Computed values

Task: estimate the DFT (r2SCAN) result for Pb at the Σ9 symmetric tilt grain boundary with [1-10] tilt axis and (221) habit plane in fcc Au (substituting for Au 2.5 Å from the boundary plane, one solute atom per 0.77 nm²) (remark: this method missed its lab check).
Answer: solute binding energy relative to a substitutional site in bulk Au, negative if bound -0.38 eV